We ran r2SCAN meta-GGA on Al₅Ni₂Zr in #139 and found that its G is 95 GPa and its E-modulus is 230 GPa.